Calculated properties

| formula | symmetry | case | theory | remark | calculated electronic band gap [eV] | experimental value |
|---|---|---|---|---|---|---|
| AgTa₄ | I4/m, no. 87 | - | r2SCAN meta-GGA | - | 0.0 | - |
| S₂Se₄TiZr₂ | P3̄m1, no. 164 | - | DFT-LDA | - | 0.0 | - |
| GaO₄Sb | C2/m, no. 12 | - | HSE06 hybrid DFT | - | 3.2 | - |
| Ga₄Ru₂TaTi | P4mm, no. 99 | - | LDA (VWN) | - | 0.0 | - |
| C₁₂H₁₂N₂Te₂ | P1̄, no. 2 | uniaxial strain ∥ [001]: +1.5% | HSE06+D3(BJ) | - | 2.1 | - |
| AlBN₂ | P3m1, no. 156 | - | PBE0 | - | 6.2 | - |
| CoGaGe | Pnma, no. 62 | under biaxial strain of -1.5% in the (001) plane | BEEF-vdW | - | 0.0 | - |
| Al₄Hf₂Y | I4/mmm, no. 139 | under biaxial strain of +1.6% in the (001) plane | DFT (PBEsol) | - | 0.0 | - |
| Cl₃Si | R3̄, no. 148 | applied [11̄00]–[112̄0] shear of +2.25% | HSE06+D3 | - | 6.4 | - |
| FeInNbRu | F4̄3m, no. 216 | (001) in-plane biaxial strain of +3%, no out-of-plane cell relaxation | r2SCAN meta-GGA | doubtful: the gap is so narrow that the bands may be crossed or inverted | 0.1 | - |
| N₃Ti₄ | Cmmm, no. 65 | - | HSE06 hybrid DFT | - | 0.0 | - |
| Ag₂GeS₂Se₂Sr | P1, no. 1 | (010) in-plane biaxial strain of -3%, no out-of-plane cell relaxation | B3LYP | - | 1.5 | - |
| Rh2Ni4In7Sn | Pm | - | HSE06 hybrid DFT | - | 0.0 | - |
| Bi2AlS4I | C2/m | +1% biaxial strain in the (001) plane | DFT (PBEsol) | - | 1.6 | - |
| Ag | - | under biaxial strain of +1.5% in the (110) plane | HSE06 hybrid DFT | - | 0.0 | unstrained Ag (Fm-3m): band gap = 0 eV (a metal, no gap) |
| InAl3BP5 | R3m | - | HSE06 hybrid DFT | - | 1.1 | - |
| C18H15NO2 | P21 | at 1.5 GPa | HSE06+D3 | - | 4.3 | - |
| Sn3CdS4 | Pm-3m | -2.4% biaxial strain in the (001) plane | revTPSS | - | 0.0 | - |
| Ir7Sn | Fm-3m | +1.6% uniaxial strain along [110] | HSE06 hybrid DFT | - | 0.0 | - |
| BiNbO₄ | Cmc2₁, no. 36 | under biaxial strain of +0.75% in the (001) plane | HSE06 hybrid DFT | - | 3.7 | unstrained BiNbO4 (phase not stated): band gap = 3.5 eV |
| Cr5B3 | I4/mcm | +0.75% biaxial strain in the (001) plane | HISS | - | 0.0 | unstrained Cr5B3 (I4/mcm): band gap = 0 eV (metallic, no gap) |
| AsLaPd | P6̄m2, no. 187 | - | sX-LDA | - | 0.0 | - |
| C₂₀H₁₆Cl₄Cu₄N₄ | P1̄, no. 2 | - | rVV10 | - | 1.2 | - |
| Mg₂Se₅TeZn₄ | Cm, no. 8 | - | GW (G0W0@r²SCAN) | - | 2.4 | - |